First-principles data

Formula & Space group & Case & Method & Remark & Result \\
\hline
SrRhGe3 (strontium rhodium germanide) & I4mm & (100) surface plane, film thickness 4.4 Å & HISS & doubtful: it includes the strain energy of another functional's geometry & surface energy σ 0.97 J m⁻² \\
Ca2Pt2Sn intermetallic & Immm & - & r2SCAN+SOC & - & electronic DOS in a window of about ±0.2 eV centered on the Fermi energy 0.481 states/eV per atom \\